DFT results

Calculations on barium manganese tantalate (Ba3MnTa2O9) (No. 164) with PBE+U yield a maximum local spin moment of 4.600 Bohr magnetons.